Rb2EuP4O12 in I-4 was studied in r²SCAN, where its V/N equals 15.6 Å³/atom. Within r²SCAN+U, Cs2GaCrF6 in Fm-3m is found to have a V/N of 17.9 Å³/atom. SrGaCmO4 in I4mm was studied in r²SCAN, where its V/N equals 12.9 Å³/atom. Within r²SCAN+rVV10, Ba2MnInSe5 in Cmc21 is found to have a V/N of 28.3 Å³/atom.